| Compound | Symmetry | Case | Functional | Remark | Result |
|---|---|---|---|---|---|
| In$_{2}$O$_{3}$ in the amorphous state | - | O atom (bonded to 4 In at 2.14 to 2.23 Å), defect-free, quenched sample 4 | LAK on r2SCAN geometries | such values missed their lab check; a learned potential made the glass | ¹⁷O C_Q -1.53 MHz |
| the gas-phase dissociative ionization e⁻ + Nb(NtBu)H → Nb(NtBu) + H⁺ + 2 e⁻ | - | - | B2GP-PLYP-D3(BJ)//ωB97X-D3(BJ) | not checked against measurements | thermochemical onset at 0 K 16.38 eV |
| reaction Mo(CO)* → Mo* + CO* on Si-terminated hexagonal MoSi2(10-11) | - | - | RPBE//rev-vdW-DF2 | this method puts whole depositions too far uphill | reaction energy for separately adsorbed reactants and products 0.43 eV |
| OH-covered (0001) face of α-Al$_{2}$O$_{3}$ bearing 15.3 bridging OH groups per square nanometre | - | ordered monolayer of the silanetriol C8H20O3Si (O-H* + R-Si(OH)3 → O-Si(OH)2R* + H2O, R = octyl), 5.11 molecules per nm², 1 per cell | optB88-vdW on rev-vdW-DF2 geometries | not checked against measurements; the silanes aren't cross-linked | grafting energy per molecule from the vapour onto the ungrafted surface (favourable when negative) -0.92 eV |
| gaseous Ga2(C5H9O2)2(Et)4 (C5H9O2 has SMILES [O-]CC1CCCO1) | - | from the crystal with space group P21/c, 4 formula units per primitive cell, hypothetical packing copied from the Al analogue | rev-vdW-DF2 | - | dipole moment 0.34 D; mean Ga–O bond distance 2.211 Å; mean Ga–C bond distance 1.983 Å |
| Ni_Si defect 0.4 Å beneath the Sc-terminated (010) surface of ScSi | - | axes c < a < b | BEEF-vdW on rescaled rev-vdW-DF2 geometries | the same calculation in rev-vdW-DF2 missed its lab check on pure metals; reference state: run without spin, though it may be magnetic | E$_{segr}$ from a like site at 5.4 Å depth to this site (negative if exothermic) -0.20 eV |
| Lu-doped, O-deficient tetragonal HfO$_{2}$ (P42/nmc) with Lu on 12.5% of cation sites and compensating vacancies on 3.12% of O sites | - | stress-free, one quasi-random Hf28Lu4O62 cell | r2SCAN+rVV10 | the tetragonal cell is distorted, and is tetragonal only on average | mean BEC of Lu 3.90 e; mean BEC of Hf 5.22 e; mean BEC of O -2.61 e |
| gas-phase dissociative ionization e⁻ + ZnCl2(PMe3) → ZnCl2⁺ + PMe3 + 2 e⁻ | - | - | B2GP-PLYP-D3(BJ)//ωB97X-D3(BJ) | not checked against measurements | thermochemical onset at 0 K 12.80 eV |
| silicon (111) surface terminated with one CH$_{3}$ group per outermost atom | - | band of the symmetric C-H stretch of CH3 bonded to Si (9 modes per cell), 1.2 nm² cell | r2SCAN+rVV10 | - | ω$_{harm}$ (intensity-weighted mean) 3024 1/cm; Morse-corrected vibrational frequency 2897 1/cm; harmonic freq. (deuterated, H → D) 2169 1/cm |
| single Ru adatom on one layer of pseudomorphic Rh on Cu(111) | - | - | RPBE | not checked against measurements; functionals disagree on its spin; the added element's arrangement is assumed | E$_{d}$ (hopping, easiest direction) 0.197 eV |
| a Ga dangling bond (backed by two As and one O) near the interface of Al2O3 on Ga-terminated GaAs(001) | - | 0.7 Å into the GaAs from interface 1, the upper cation-terminated (001) face of GaAs against Al2O3 | r²SCAN | one site in one model; shallow levels aren't counted | stable defect charge at E$_{F}$ − E$_{V}$ = 0, with E$_{V}$ that of GaAs 1 e; stable charge state at the CBM of GaAs 0.00 e |
| the reaction CH3N* → CH3* + N* on Si-terminated IrSi(011) (axes b < a < c) | - | - | optB88-vdW//rev-vdW-DF2 | not checked against measurements | reaction energy for separately adsorbed reactants and products 0.03 eV |
| HfN | Fm-3m | interstitial Mo | r²SCAN | - | Bader charge on Mo 0.22 e; magnetic moment on the Mo atom 0.0 Bohr magnetons; relaxation volume 26.3 Å^3; minimum Mo-N distance 2.05 Å; minimum Mo-Hf distance 2.23 Å |
| surface obtained by adsorbing 1.7 HF per nm² on bare a-InGaZnO$_{4}$ | - | reaction HF(g) → HF(surface, split or whole), 1.16 nm² cell | RPBE//r2SCAN+rVV10 | not checked against measurements; a rebuilt layer, which a real surface needn't reach; one patch of a glass that a learned potential made | mean ΔE$_{rxn}$ from zero up to this coverage -1.16 eV; coverage-averaged reaction energy, 0.9 nm⁻² → this coverage -1.36 eV |
| dissociative ionization of gaseous AsOBr into AsO + Br⁺ + 2 e⁻ by electron impact | - | - | CCSD(T)//ωB97X-D3(BJ) | not checked against measurements | thermochemical onset at 0 K 14.46 eV |
| ZrCl3 adsorbed on Si-terminated ZrSi2(021) (axes c < a < b) | - | - | rev-vdW-DF2 | this method missed its lab check on binding energies | G$_{ads}$ (harmonic), 10 Pa, 200 °C -2.05 eV; G$_{ads}$ (harmonic), 10 Pa, 300 °C -1.77 eV; G$_{ads}$ (harmonic), 10 Pa, 400 °C -1.49 eV |
| α-cristobalite SiO$_{2}$(101) with 4.9 Q³ silanols/nm² | - | Si atom (in C3H9Si; bonded to 3 C, and to O of the surface) of the adsorbed product of the step O-H* + SiMe3Cl → O-SiMe3* + HCl, coverage 0.61 per nm² | PBEsol ΔSCF on r2SCAN+rVV10 geometries | not checked against measurements; the product may have lower forms | Si 2p3/2 core-level shift with respect to Si bound to 3 C and Cl in gaseous trimethylchlorosilane -0.53 eV |
| zinc-blende GeSi | - | Au$_{Ge}$, ordered model, charge -1, no free-carrier scattering, 1e20 defects/cm³ | r2SCAN + T-matrix and Boltzmann transport | this method missed its lab check on dopants that give free carriers; rough, as its electronic state depends on the k-points; the real, disordered material conducts heat much less well; sensitive to a small gap between the defect's levels | reduction in lattice thermal conductivity at 300 K 79 %; thermal resistivity increment ΔW (300 K) 29 m K/kW |
| a shorted capacitor of wurtzite AlN (0001) between Ta-ended TaC(111) electrodes | - | 8 cation planes thick, rock-salt TaC strained to fit the film, abrupt single-domain model, planes counted from the interface that the polarization points away from | r2SCAN+rVV10 | not checked against measurements | LDOS at E$_{F}$ (cation plane 7) 0.0068 per eV per cation; LDOS at E$_{F}$ (cation plane 8) 0.012 per eV per cation |
| gas-phase dissociative ionization e⁻ + ZnH(OEt) → ZnH + OEt⁺ (rearranged) + 2 e⁻ | - | - | r2SCAN-D4//ωB97X-D3(BJ) | not checked against measurements | thermochemical onset at 0 K 9.95 eV |
| isolated neutral Y–Bi diatomic system | - | lowest electronic state found, positive if the Bi end is positive | scalar-relativistic r2SCAN | - | dipole moment at a separation of 0.35 Å -4.93 D; dipole moment at a separation of 0.4 Å -2.50 D; dipole moment at a separation of 0.45 Å -1.49 D; dipole moment at a separation of 0.5 Å -3.35 D; dipole moment at a separation of 0.6 Å -4.95 D; dipole moment at a separation of 0.7 Å -4.60 D |
| m-hafnia | - | Be$_{Hf}$, charge -2, Be relaxed off the site, like an interstitial beside a vacancy | HSE | - | on-site force constant of Be along the softest direction 8.7 eV/Å²; middle eigenvalue of the on-site force-constant matrix of Be 17.6 eV/Å²; on-site force constant of Be along the stiffest direction 27.1 eV/Å² |
| amorphous In-Ga-Zn-O (In:Ga:Zn = 1:1:4) | - | Ga atom (neighbours O at 1.83, 1.86 and 1.92 Å; H at 1.56 Å; nearest metal Zn at 2.85 Å; 1.56 Å from the defect) at interstitial H (charge -1; as H on metal; nearest metals Ga at 1.6 Å, Zn at 2.6 Å, Zn at 2.9 Å, Zn at 3.0 Å and Zn at 3.0 Å) | r²SCAN | such values missed their lab check; a learned potential made the glass; usually not the lowest form at this charge | ⁷¹Ga quadrupole coupling constant (C_Q) 21.8 MHz; electric-field-gradient (EFG) asymmetry η 0.67 |
| amorphous In-Ga-Zn-O (In:Ga:Zn = 3:2:1) | - | Zn atom (neighbours O at 1.98, 2.06, 2.09 and 2.19 Å; H at 1.81 Å; nearest metal In at 3.15 Å; 1.81 Å from the defect) at interstitial H (charge -1; as H on metal; nearest metals Zn at 1.8 Å, In at 1.9 Å, Ga at 2.9 Å, Zn at 3.1 Å and In at 3.1 Å) | LAK on r2SCAN geometries | such values missed their lab check; a learned potential made the glass; usually not the lowest form at this charge; the sign means little, as η is near 1 | QCC C_Q for Zn-67 6.2 MHz; electric-field-gradient (EFG) asymmetry η 0.97 |
| C40 vanadium disilicide | No. 180 | r2SCAN structure | r2SCAN + Boltzmann transport with a constant mean free path | this method missed its lab check; the bands' parts of the mean Hall coefficient nearly cancel, so unequal scattering could change even its sign | ordinary R$_{H}$ (B ∥ a, B → 0, 295 K) -1.30 ×10⁻¹⁰ m³/C; ordinary weak-field Hall coefficient at 295 K with the field along the c axis (negative for electron-like carriers) 1.19 ×10⁻¹⁰ m³/C; orientationally averaged weak-field ordinary Hall coefficient at 295 K -0.469 ×10⁻¹⁰ m³/C |
| Si substituting for Co at the coincidence interface of Si-terminated CoSi2(111) with N-terminated wurtzite AlN(000-1) | - | one antisite atom per 1.10 nm², matched at 9:13 surface cells, rotated by 13.9°, AlN strained by 0.7% and 0.7% | RPBE | the same calculation in r2SCAN missed its lab check; an idealized interface, with no sites tried inside the AlN; the conductor would break within itself first | change in work of separation per antisite atom from the Rice–Wang model, antisite on the CoSi$_{2}$ fracture surface, negative for embrittlement -0.56 eV |
| N-site-doped GaN (P63mc, [O]/([O]+[N]) = 6.25%, N_O = 2.7×10²¹ cm⁻³) | - | periodic array of neutral dopants, at the undoped r2SCAN lattice, no spin-orbit coupling | TASK on r2SCAN geometries | the same calculation in HSE06 missed its lab check | absorption-edge blueshift of the pristine host in the rigid-band approximation (RBA) at equivalent electron doping 2.227 eV; optical effective mass of the undoped host in the rigid-band approximation at the same electron concentration 0.603 mₑ; unscreened plasma frequency ħω_p (rigid-band model of the undoped host, same electron density) 2.51 eV |
| hydroxylated wurtzite ZnO(0001) (5.6 bridging OH/nm²) | - | band of the bend of OH bonded to three Zn (the lower in wavenumber of 2 such; one mode per cell) at the reacting site after the step O-H* + SiMe3(NMe2) → O-SiMe3* + HNMe2, 1.1 nm² cell | r2SCAN+rVV10 | such values missed their lab check in r2SCAN+rVV10; the slab has an unscreened polarization field; the product may have lower forms | harmonic frequency 519 1/cm; harmonic freq. (deuterated, H → D) 402 1/cm |
| a 4-layer stack of WS2 in AbA BcB AbA BaB stacking | - | sites lettered from the bottom, anions in capitals | rev-vdW-DF2 | not checked against measurements | interlayer distance between the facing atomic planes of layers 1 and 2 from the bottom 3.051 Å; interlayer distance between the facing atomic planes of layers 2 and 3 from the bottom 3.050 Å; interlayer distance between the facing atomic planes of layers 3 and 4 from the bottom 3.057 Å |
| aqueous cleavage of the P-O bond of PO(OH)2-OSi(OH)3 (a cluster model of phosphosilicate glass) by F⁻ | - | 3 further explicit waters, etchant at 1 mol/L, associative path | LC-ωPBE-D3(BJ)/SMD//B3LYP-D4 | this method missed its lab check | ΔG of the reactant complex vs. separated reactants (25 °C) -28.9 kJ/mol; relative Gibbs energy of TS1 (P-F bond forming and H transfer, 25 °C, separated reactants taken as zero) 80.2 kJ/mol; Gibbs free energy of the intermediate (adduct) relative to the separated reactants at 25 °C 65.4 kJ/mol; ΔG‡ of the second TS (P–O scission with H transfer, 25 °C) measured from the separated reactants 87.5 kJ/mol; relative Gibbs energy of the post-reaction complex (25 °C, separated reactants as zero) -26.3 kJ/mol |
| amorphous In-Ga-Zn oxide (In:Ga:Zn = 2:1:3) | - | Zn atom (neighbours O at 1.96, 1.99 and 2.08 Å; H at 1.61 Å; nearest metal Zn at 2.89 Å; 1.61 Å from the defect) at an O vacancy holding one H (charge -1; as H on metal; the missing O was bonded to 1 In and 2 Zn; nearest metals Zn at 1.9 Å, Zn at 2.2 Å, In at 2.4 Å, In at 2.8 Å and Zn at 3.1 Å) | LAK ΔSCF on r2SCAN geometries | not checked against measurements; a learned potential made the glass; it may ionize in a larger cell; metals trap two of the electrons, and in HSE06 such forms are almost never as stable as charge +1; without the cell's charged background, about 0.2 eV higher per unit of positive charge | Zn 2p core-level binding energy shift relative to the Zn average in the defect-free film 0.31 eV |
| interstitial oxygen near the interface between amorphous Al$_{2}$O$_{3}$ and the underlying amorphous InGa$_{3}$Zn$_{2}$O$_{8}$ | - | 0.9 Å into the amorphous InGa3Zn2O8 from interface 2, bonded to 1 Al + 1 In + 1 O at charge +2, bonded to 1 Ga + 1 In + 1 Zn at charge -2 | HSE | one site in one model | net spin moment of the cell at charge +1 1 Bohr magnetons; shortest bond distance from the O atom, to a neighboring O, charge state +1 1.5 Å; intrinsic atomic orbital (IAO) partial charge of O in charge state +1 -0.47 e; maximum on-site spin moment from Hirshfeld partitioning, on O, charge state +1 0.50 Bohr magnetons |